Crystal & Case & Method & Remark & Chlorine–boron bond length [Å] & Height h above the top non-H atom of the adsorbate-free slab [Å] \\
\hline
bare monoclinic HfO2(001) & Cl atom (bonded to B) of intact adsorbed BCl3, coverage 0.95 per nm² & r2SCAN+rVV10 & the surface is metastable, as it has a lower form; at best metastable, as a reacted form is lower; a bond of the surface opens & 1.78 & 2.7 \\